Calculated properties

* Cd6S3Se2Te [#157]: PBEsol mean electron mass 0.08 m_e
* Sc2CdO4 [#160]: r2SCAN calculated band gap 2.72 eV